Within r2SCAN+rVV10, BaAcTe4 [P4mm] is found to have a density of 6.83 g/cm^3, an energy relative to competing phases of 43 meV atom⁻¹, an atomization energy per atom of 4.20 eV/atom and a D(EF) of 0.53 per eV per atom.

hexagonal BiPtH [P-6m2] was studied in r2SCAN+rVV10, where its formation energy equals 0.15 eV/atom.